DFT results

(11-20) Ni5Pd surface (P-6m2), film thickness 3.8 Å
functional: r2SCAN meta-GGA
magnetic moment per atom: 0.75 μ_B/atom

PtLa, (110) surface slab, ~13 Å thick, outermost La replaced by Gd
functional: PBEsol+U
magnetic moment per atom: 1.21 μ_B/atom

(110) CuPtCo surface (P4mm), film thickness 5.7 Å
functional: HSE06 hybrid DFT
magnetic moment per atom: 0.84 μ_B/atom

(110) Mn3TaTi2 surface (P4/mmm), film thickness 8.4 Å
functional: N12
magnetic moment per atom: 0.42 μ_B/atom

(100) ZnMnCr2F8 surface (C2/m), film thickness 3.4 Å
functional: DFT (PBEsol)
remark: not the ground state
magnetic moment per atom: 0.92 μ_B/atom

PtPd4Mn (C2/m)
functional: HSE06 hybrid DFT
remark: not the ground state
magnetic moment per atom: 1.01 μ_B/atom

NiSn2F6 (P-3), ultrathin sheet, 1-layer-thick film
functional: LDA+U
magnetic moment per atom: 0.22 μ_B/atom

YVGe (P4/nmm), (100) surface, 3.9 Å film
functional: r2SCAN meta-GGA
remark: doubtful
magnetic moment per atom: 0.44 μ_B/atom